Relaxed structures from a DFT study of gaseous NbPhCl4; name: tetrachloro(phenyl)niobium

They can include metastable forms and fragments. An ion may have rearranged or come apart. Learned potentials proposed many of the starting structures.

The neutral form of NbPhCl4 (6 C, 4 Cl, 5 H and 1 Nb atoms, singlet), relaxed in ωB97X-D3(BJ):
16
pbc="F F F"
Nb -0.316 -0.896 2.266
C -1.109 -0.139 -0.589
C -0.931 0.381 -1.872
C 0.312 0.892 -2.253
C 1.378 0.893 -1.349
C 1.2 0.396 -0.057
C -0.044 -0.127 0.322
H -2.08 -0.561 -0.309
H -1.763 0.377 -2.581
H 0.452 1.292 -3.261
H 2.351 1.294 -1.648
H 2.033 0.426 0.652
Cl -0.351 -2.948 1.217
Cl 1.51 -1.442 3.487
Cl -2.424 -1.148 3.05
Cl -0.217 1.311 2.925

The cation of NbPhCl4 (6 C, 4 Cl, 5 H and 1 Nb atoms, charge +1, doublet), relaxed in ωB97X-D3(BJ):
16
pbc="F F F"
Nb -1.188 0.732 2.095
C -0.667 0.531 -0.986
C -0.173 -0.132 -2.089
C 0.983 -0.937 -1.962
C 1.651 -1.076 -0.722
C 1.169 -0.419 0.389
C -0.064 0.299 0.291
H -1.542 1.182 -1.075
H -0.659 -0.024 -3.062
H 1.391 -1.433 -2.848
H 2.553 -1.689 -0.654
H 1.692 -0.493 1.348
Cl -3.082 1.88 2.028
Cl -1.98 -1.348 1.728
Cl 0.204 2.473 1.417
Cl -0.288 0.452 4.101

The anion of NbPhCl4 (6 C, 4 Cl, 5 H and 1 Nb atoms, charge -1, doublet), relaxed in ωB97X-D3(BJ):
16
pbc="F F F"
Nb -1.902 -0.531 -1.529
C 0.438 -1.095 0.44
C 1.49 -0.8 1.313
C 1.884 0.526 1.515
C 1.206 1.553 0.851
C 0.131 1.254 0.009
C -0.271 -0.075 -0.223
H 0.168 -2.141 0.265
H 2.016 -1.612 1.826
H 2.716 0.759 2.187
H 1.504 2.595 1.005
H -0.415 2.073 -0.469
Cl -3.215 1.186 -0.464
Cl -1.858 0.719 -3.493
Cl -0.574 -2.249 -2.574
Cl -3.318 -2.161 -0.658

The neutral form of NbPhCl3 (6 C, 3 Cl, 5 H and 1 Nb atoms, doublet), relaxed in ωB97X-D3(BJ):
15
pbc="F F F"
Nb -0.675 2.297 1.069
C 0.983 0.351 -0.655
C 1.316 -0.885 -1.214
C 0.55 -2.014 -0.914
C -0.551 -1.915 -0.057
C -0.883 -0.681 0.5
C -0.122 0.471 0.21
H 1.589 1.23 -0.894
H 2.175 -0.969 -1.885
H 0.812 -2.981 -1.352
H -1.147 -2.802 0.176
H -1.748 -0.616 1.171
Cl -2.645 2.758 0.033
Cl 0.883 3.871 0.512
Cl -0.538 1.883 3.301

The cation of NbPhCl3 (6 C, 3 Cl, 5 H and 1 Nb atoms, charge +1, singlet), relaxed in ωB97X-D3(BJ):
15
pbc="F F F"
Nb -0.657 1.801 1.643
C 1.024 0.58 -0.634
C 1.299 -0.472 -1.498
C 0.533 -1.645 -1.441
C -0.516 -1.784 -0.524
C -0.807 -0.742 0.348
C -0.035 0.448 0.296
H 1.621 1.495 -0.677
H 2.114 -0.385 -2.221
H 0.759 -2.467 -2.126
H -1.103 -2.706 -0.493
H -1.631 -0.86 1.064
Cl -2.765 2.279 1.181
Cl 0.633 3.571 1.438
Cl -0.467 0.887 3.646

The anion of NbPhCl3 (6 C, 3 Cl, 5 H and 1 Nb atoms, charge -1, triplet), relaxed in ωB97X-D3(BJ):
15
pbc="F F F"
Nb -0.666 2.371 1.082
C 1.058 0.3 -0.577
C 1.402 -0.943 -1.123
C 0.576 -2.052 -0.921
C -0.595 -1.903 -0.169
C -0.928 -0.658 0.37
C -0.114 0.483 0.189
H 1.72 1.155 -0.753
H 2.32 -1.045 -1.712
H 0.841 -3.026 -1.348
H -1.253 -2.764 -0.006
H -1.856 -0.571 0.95
Cl -2.937 2.664 0.442
Cl 0.833 3.973 0.16
Cl -0.401 2.015 3.415
